C6Cl8O4 (P-1), at 3 GPa by r²SCAN+D4 => calculated E_gap 2.45 eV
C14H18Br2At2N2 (P-1, triclinic), ε_[100] = +0.75%, uniaxial by r²SCAN+D3(BJ)-ATM+SOC => calculated E_gap 2.29 eV